orthorhombic ScZrIr₂ intermetallic (Cmmm); PBEsol; resistivity ρ at 300 K 14.2 μΩ-cm
Pt3Ge2 (P-3m1), on the lattice of Rh3Ge2; GAM; DOS near E_F (about ±0.2 eV) 0.629 states/eV per atom